Computed values

Cl at the coincidence interface of Ru(0001) with O-terminated α-quartz SiO2(0001), one solute atom per 0.82 nm², matched at 13:4 surface cells, rotated by 13.9°, SiO2 strained by -0.9% and -0.9% by DFT-PBEsol (remark: not checked against measurements; an idealized interface, with no sites tried inside the SiO2; a lower, rearranged form isn't counted; may depend strongly on the coverage) => minimum segregation energy over all sites, relative to a substitutional site in bulk Ru (negative if bound) -3.60 eV
a-Si:H with 10 at.% H (H12Si108 model), reaction Si-Si + CH3OH → Si-OCH3 + H-Si of one molecule with one Si-Si bond, for one 2.38 Å bond taken as typical, between an attacked Si with 4 Si nearest neighbours and a leaving Si with 4, at 96°, 110° and 131° to the bond by r2SCAN on r2SCAN+rVV10 geometries (remark: the same calculation in r2SCAN+rVV10 missed its lab check on reaction energies; a learned potential made the glass; some cells of the glass have a lower form; the search may have missed a lower form) => overall reaction energy from the free gas molecule and guest-free glass to the product (negative if downhill) 2.25 eV